A C atom (in C3H8ClOSi; bonded to 2 H, C and Si) of the adsorbed product of the step O-Si(nPr)Cl2* + H2O → O-Si(nPr)Cl(OH)* + HCl (earlier: Si(nPr)Cl3 binds at O-H and loses Cl as HCl) on amorphous SiO2 with a surface OH density of 4.1 nm⁻² (0.69 nm⁻² coverage) was studied in PBEsol ΔSCF on r2SCAN+rVV10 geometries (remark: not checked against measurements; one small patch, and a learned potential made the glass; the surface is metastable, as it has a lower form; the product may have lower forms), where its core-level C 1s binding-energy shift (relative to C bonded to 2 H, C and Si in gaseous Si(nPr)Cl3) equals -0.64 eV.